Simulation summary

r2SCAN+U+rVV10 gives RbAgMnCl₆ (space group C2) a nearest neighbours (Mn–Cl) of 2.27 Å, a nearest neighbours (Ag–Cl) of 2.43 Å and a nearest neighbours (Rb–Cl) of 3.20 Å.